Simulation summary

- orthorhombic CaTlAlS4 in No. 63: r2SCAN meta-GGA (remark: doubtful) directionally averaged hole effective mass (harmonic mean) 1.455 m_e
- tetragonal KNa2SbO4 in No. 121: r2SCAN meta-GGA directionally averaged hole effective mass (harmonic mean) 4.460 m_e
- Cs2GeS3 in C2/m: DFT-LDA directionally averaged hole effective mass (harmonic mean) 1.402 m_e
- rhombohedral Al6WO12 in No. 148: GGA-PBEsol (remark: doubtful) directionally averaged hole effective mass (harmonic mean) 0.991 m_e
- monoclinic ScNbO4 in No. 12: GGA-PBEsol (remark: doubtful) directionally averaged hole effective mass (harmonic mean) 5.739 m_e
- monoclinic CsMgAs in No. 12: DFT-LDA directionally averaged hole effective mass (harmonic mean) 0.235 m_e
- tetragonal Ga4P2AsSb in No. 115: mBJ directionally averaged hole effective mass (harmonic mean) 0.221 m_e
- monoclinic SrAuSi2P3 in No. 11: HISS directionally averaged hole effective mass (harmonic mean) 0.372 m_e, modulus of rigidity (Hill average) 19.61 GPa, isotropic Young's modulus in the Voigt–Reuss–Hill (VRH) scheme 51.58 GPa, highest zone-center phonon frequency of the computed cell 546.0 1/cm, Poisson's ratio (Hill) 0.315, longitudinal sound velocity vl (polycrystalline) 3.967 km/s
- triclinic RbMgAsBr3Cl3 in No. 1: DFT-LDA (remark: doubtful) directionally averaged hole effective mass (harmonic mean) 2.983 m_e
- Mg4N2ClI in R-3m: r2SCAN meta-GGA directionally averaged hole effective mass (harmonic mean) 0.366 m_e
- SbNSe in P21/c: r2SCAN+D3(BJ) (remark: doubtful: it relaxed to a cell whose proportions differ from the given one's by over 8%) directionally averaged hole effective mass (harmonic mean) 0.471 m_e, highest zone-center phonon frequency of the computed cell 2407 1/cm
- orthorhombic Rb2MgI3Cl in No. 71: r2SCAN meta-GGA (remark: doubtful) directionally averaged hole effective mass (harmonic mean) 1.852 m_e
- NaIn2GaF6 in Fm-3m: optB88-vdW directionally averaged hole effective mass (harmonic mean) 1.970 m_e
- hexagonal KSrSb in No. 194: GGA-PBEsol directionally averaged hole effective mass (harmonic mean) 0.138 m_e, modulus of rigidity (Hill average) 17.58 GPa, isotropic Young's modulus in the Voigt–Reuss–Hill (VRH) scheme 43.31 GPa, elastic stiffness coefficient c11 52.22 GPa, elastic stiffness coefficient c12 22.74 GPa
- Cs2NaTa3O9 in P-3m1: MN15-L (remark: doubtful) directionally averaged hole effective mass (harmonic mean) 0.916 m_e
- triclinic RbCdIrI2Br2Cl2 in No. 1: GGA-PBEsol directionally averaged hole effective mass (harmonic mean) 2.019 m_e, modulus of rigidity (Hill average) 4.49 GPa, isotropic Young's modulus in the Voigt–Reuss–Hill (VRH) scheme 12.16 GPa, highest zone-center phonon frequency of the computed cell 319.9 1/cm, mixing energy relative to RbCdIrBr4Cl2 and RbCdIrI4Cl2 in the C2 structure -3.748 meV/atom, Poisson's ratio (Hill) 0.353